Calculations on an O atom (bonded to 2 In and 1 Ga; 2.99 Å from the defect) at an O vacancy holding one H (charge +1; as H on metal; the missing O was bonded to 2 In and 1 Ga; nearest metals In at 1.8 Å, In at 2.0 Å, Ga at 2.8 Å, In at 3.6 Å and Ga at 3.7 Å) in In-Ga-O in the amorphous phase (In:Ga at. ratio 1:1) with LAK on r²SCAN geometries (remark: such values missed their lab check; a learned potential made the glass; includes a lasting rearrangement of the glass) yield a quadrupole coupling C_Q of ¹⁷O of 4.13 MHz. Calculations on an O atom (bonded to 1 In, 1 Ga and 2 Zn; 3.26 Å from the defect) at an O vacancy holding one H (charge -1; as H on metal; the missing O was bonded to 1 In, 2 Ga and 1 Zn; nearest metals Ga at 1.9 Å, Ga at 2.2 Å, In at 2.3 Å, Ga at 2.9 Å and Zn at 3.0 Å) in low-density a-InGaZnO<sub>4</sub> (ρ = 4.75 g/cm³) with HSE06 on r²SCAN geometries (remark: such values missed their lab check; a learned potential made the glass; metals trap two of the electrons, and in HSE06 such forms are almost never as stable as charge +1; the sign means little, as η is near 1) yield a quadrupole coupling C_Q of ¹⁷O of -1.95 MHz. Calculations on an O atom (bonded to 2 In, 1 Ga and 1 Zn; to 3 In and 1 Ga without the defect; 2.55 Å from the defect) at interstitial H (charge -1; as H on metal; nearest metals Zn at 1.6 Å, Zn at 1.7 Å, In at 2.6 Å, Ga at 2.9 Å and Zn at 3.2 Å) in a-InGaZnO (In:Ga:Zn = 2:1:1) with HSE06 on r²SCAN geometries (remark: such values missed their lab check; a learned potential made the glass; usually not the lowest form at this charge; includes a lasting rearrangement of the glass; the sign means little, as η is near 1) yield a quadrupole coupling C_Q of ¹⁷O of 1.87 MHz. With DFT (r2SCAN), we obtain for an O atom (bonded to 2 In and 1 Ga at 1.82 to 2.11 Å) in a-InGaZnO (In:Ga:Zn = 2:1:2) (quenched structure 2, no defects) (remark: such values missed their lab check; a learned potential made the glass) a quadrupole coupling C_Q of ¹⁷O of 5.03 MHz and a field-gradient asymmetry η of 0.13. Calculations on an O atom (bonded to 4 In; 3.94 Å from the defect) at interstitial H (charge -1; as a hydroxyl; nearest metals Ga at 2.6 Å, In at 2.6 Å, Ga at 2.6 Å, In at 2.7 Å and Ga at 3.1 Å) in a-InGaZnO (In:Ga:Zn = 2:2:1) with HSE06 on r²SCAN geometries (remark: such values missed their lab check; a learned potential made the glass; it may ionize in a larger cell; metals trap two of the electrons, and in HSE06 such forms are almost never as stable as charge +1; the sign means little, as η is near 1) yield a quadrupole coupling C_Q of ¹⁷O of 2.20 MHz. Calculations on an O atom (bonded to 4 In; 3.93 Å from the defect) at an O vacancy holding one H (charge +1; as H on metal; the missing O was bonded to 3 In; nearest metals In at 2.0 Å, In at 2.1 Å, In at 2.2 Å, In at 3.2 Å and Ga at 3.6 Å) in amorphous In-Ga-Zn oxide (In:Ga:Zn = 3:1:1) with LAK on r²SCAN geometries (remark: such values missed their lab check; a learned potential made the glass) yield a quadrupole coupling C_Q of ¹⁷O of 2.58 MHz. Calculations on an O atom (bonded to 2 In and 1 Zn; 2.71 Å from the defect) at interstitial H (charge -1; as H on metal; nearest metals Zn at 1.7 Å, In at 1.9 Å, Zn at 2.7 Å, Ga at 2.9 Å and Zn at 3.4 Å) in a-InGaZnO (In:Ga:Zn = 1:1:2) with HSE06 on r²SCAN geometries (remark: such values missed their lab check; a learned potential made the glass; usually not the lowest form at this charge; includes a lasting rearrangement of the glass) yield a quadrupole coupling C_Q of ¹⁷O of 5.28 MHz. Calculations on an O atom (bonded to 3 In at 2.11 to 2.15 Å) in a-InGaZnO (In:Ga:Zn = 3:1:2) (quenched structure 5, no defects) with HSE06 on r²SCAN geometries (remark: such values missed their lab check; a learned potential made the glass) yield a quadrupole coupling C_Q of ¹⁷O of 4.98 MHz. Calculations on an O atom (bonded to 3 Zn; 3.76 Å from the defect) at an O vacancy holding two H (charge +2; as one H on metal and a hydroxyl; the missing O was bonded to 1 Ga and 3 Zn; nearest metals Ga at 1.9 Å, Zn at 1.9 Å, Zn at 2.1 Å, Zn at 2.8 Å and Zn at 3.3 Å) in Ga-Zn-O in the amorphous phase (Ga:Zn at. ratio 1:2) with DFT (r2SCAN) (remark: such values missed their lab check; a learned potential made the glass) yield a quadrupole coupling C_Q of ¹⁷O of 3.80 MHz and a field-gradient asymmetry η of 0.32. Calculations on an O atom (bonded to 3 In and 1 Zn at 2.03 to 2.23 Å) in In-Zn-O in the amorphous phase (In:Zn at. ratio 1:1) (quenched structure 3, no defects) with DFT (r2SCAN) (remark: such values missed their lab check; a learned potential made the glass) yield a quadrupole coupling C_Q of ¹⁷O of -2.97 MHz and a field-gradient asymmetry η of 0.69. Calculations on an O atom (neighbours Ga at 1.84 Å (which has 4 O), Zn at 1.91 Å (4 O), In at 2.16 Å (5 O); 3.35 Å from the defect) at interstitial H (charge -1; as H on metal; nearest metals In at 1.8 Å, Zn at 2.3 Å, In at 2.8 Å, Zn at 3.0 Å and Zn at 3.1 Å) in amorphous In-Ga-Zn oxide (In:Ga:Zn = 4:2:3) with DFT (r2SCAN) (remark: such values missed their lab check; a learned potential made the glass; usually not the lowest form at this charge) yield a quadrupole coupling C_Q of ¹⁷O of -3.28 MHz and a field-gradient asymmetry η of 0.52. With LAK on r²SCAN geometries, we obtain for an O atom (bonded to 3 Ga; 3.35 Å from the defect) at an O vacancy holding two H (charge 0; as two H on metals; the missing O was bonded to 2 In, 1 Ga and 1 Zn; nearest metals In at 1.8 Å, Ga at 2.1 Å, Zn at 2.4 Å, In at 2.4 Å and In at 3.4 Å) in amorphous In-Ga-Zn oxide (In:Ga:Zn = 2:3:1) (remark: such values missed their lab check; a learned potential made the glass) a quadrupole coupling C_Q of ¹⁷O of 5.18 MHz.